Task: estimate the transition-state theory with Eckart tunneling on PW6B95-D3(BJ)//ωB97X-D3(BJ) result for the bimolecular gas-phase abstraction step SiCl<sub>3</sub> + Ti(CH<sub>3</sub>)Cl<sub>3</sub> → SiCl<sub>4</sub> + Ti(CH<sub>3</sub>)Cl<sub>2</sub> (remark: not checked against measurements).
Answer: log10 of the rate constant in cm³ molecule⁻¹ s⁻¹ (100 °C, high-pressure limit) -15.5, log10 of the rate constant in cm³ molecule⁻¹ s⁻¹ (200 °C, high-pressure limit) -15.6, log10 of the rate constant in cm³ molecule⁻¹ s⁻¹ (300 °C, high-pressure limit) -15.6 and log10 of the rate constant in cm³ molecule⁻¹ s⁻¹ (400 °C, high-pressure limit) -15.6